Ni-doped Rh(111)/bilayer graphene coincidence interface, solute density one per 0.81 nm², 13:16 coincidence cell, 13.9° rotation, graphene strained by -1.6% and -1.6% / r²SCAN+rVV10 (remark: not checked against measurements; an idealized interface, with no sites tried inside the graphene; the host has moments that may be an artifact) / free-surface segregation energy from a substitutional site in bulk Rh (negative if bound) (solute on the graphene fracture surface): 3.54 eV